When Al₅Hf₆Zn (space group Cmmm) is calculated with r2SCAN meta-GGA, the DOS near EF (about ±0.4 eV) is 0.683 states/eV per atom.
When C4MnNTe5 (space group C2/c) is calculated with LDA+U, the DOS near EF (about ±0.4 eV) is 0.434 states/eV per atom, the DOS spin polarization near EF is 11.64 % and the largest local spin magnetic moment μ_spin is 2.391 μ_B.
We ran vdW-DF3-opt1 on Al₆HfSc₃Zn₂ (space group R3m) and found that its DOS near EF (about ±0.4 eV) is 0.641 states/eV per atom.
We ran TM on InPtSi (space group Pnma) and found that its DOS near EF (about ±0.4 eV) is 0.307 states/eV per atom.
We ran r2SCAN meta-GGA on La2NiP (space group Pnma) and found that its DOS near EF (about ±0.4 eV) is 0.693 states/eV per atom, its GH is 31.63 GPa, its Young's modulus (Voigt–Reuss–Hill average) is 81.99 GPa, its ν (Hill average) is 0.296, its polycrystalline longitudinal elastic wave velocity vl is 4.110 km s⁻¹ and its aggregate shear-wave velocity VS is 2.212 km s⁻¹.
We ran DFT (PBEsol) on Ag₄Se₈Sn₃ (space group R3̄m) (-1.6% biaxial strain in the (11-20) plane) and found that its DOS near EF (about ±0.4 eV) is 0.310 states/eV per atom, its strain-induced change in total energy is 3.621 meV/atom and its average in-plane normal stress (+ tensile, − compressive) is -1.404 GPa.
When Sc6Zn5In (space group Cmmm) is calculated with DFT (PBEsol), the DOS near EF (about ±0.4 eV) is 0.806 states/eV per atom.
When AuCuSnTe3 (space group P21/m) is calculated with vdW-DF2, the DOS near EF (about ±0.4 eV) is 0.467 states/eV per atom.
We ran HSE06 hybrid DFT on Cu4In3Bi (space group Pmm2) and found that its DOS near EF (about ±0.4 eV) is 0.316 states/eV per atom.
When FePd₃Pt₅ (space group Imm2) (no spin) is calculated with optB86b-vdW, the DOS near EF (about ±0.4 eV) is 1.806 states/eV per atom.
When Ge₄Hf₃ (space group Cmcm) is calculated with optB88-vdW, the DOS near EF (about ±0.4 eV) is 0.382 states/eV per atom.
When Ru4Co4Si3Ge (space group Pm) is calculated with r2SCAN meta-GGA, the DOS near EF (about ±0.4 eV) is 0.710 states/eV per atom, the DOS spin polarization near EF is -24.29 % and the largest local spin magnetic moment μ_spin is 1.494 μ_B.